First-principles data

compound & theory & remark & activation barrier from the adsorbed reactant [eV] \\
\hline
Ru(C$_{2}$H$_{5}$)(CO)$_{2}$* → Ru(C$_{2}$H$_{5}$)(CO)* + CO* on Ru(10$\bar{1}$1) & rev-vdW-DF2 & this method missed its lab check & 0.09 \\
reaction Mo(CH3NCH2)(N(CH3)2)3* → Mo(N(CH3)2)3* + CH3NCH2* on Mo(110) & r2SCAN+rVV10//rev-vdW-DF2 & the same calculation in rev-vdW-DF2 missed its lab check & 0.47 \\